r²SCAN+rVV10 predicts that ordered CsIn0.5Al0.5Te2 in #5 has a bulk modulus B_0 of 13 GPa.

r²SCAN+U+rVV10 gives NiSe2O7 in P-1 a bulk modulus B_0 of 45 GPa.

r²SCAN+U gives Y7Cu16TaO32 in #5 a bulk modulus B_0 of 180 GPa.

DFT-LDA predicts that Ir3Sn7 in Im-3m has a bulk modulus B_0 of 137 GPa.

r²SCAN+rVV10 predicts that PbTiI6 in P-1 has a bulk modulus B_0 of 18 GPa.

r²SCAN+rVV10 gives In23SnGeBi23 in #6 a bulk modulus B_0 of 36 GPa.

r2SCAN meta-GGA gives MgTa2N in #194 a bulk modulus B_0 of 147 GPa.

r2SCAN meta-GGA gives TiTa5C4 in #12 a bulk modulus B_0 of 264 GPa.

r2SCAN meta-GGA gives MnCo in #123 a bulk modulus B_0 of 136 GPa.

r2SCAN meta-GGA predicts that CaCeHfPN5 in #69 has a bulk modulus B_0 of 186 GPa.

r2SCAN meta-GGA predicts that Na11Zr24N36 in #162 has a bulk modulus B_0 of 133 GPa.

r²SCAN+rVV10 gives ordered Cs0.5Li1.5Si2O5 in #12 a bulk modulus B_0 of 64 GPa.

DFT (PBEsol) predicts that TbCu2Tl in #225 has a bulk modulus B_0 of 96 GPa.

r2SCAN meta-GGA gives YFe2Si2 in #139 a bulk modulus B_0 of 129 GPa.

r2SCAN meta-GGA predicts that TcBe4Si in #216 has a bulk modulus B_0 of 190 GPa.

r2SCAN meta-GGA predicts that RhSn4 in #152 has a bulk modulus B_0 of 81 GPa.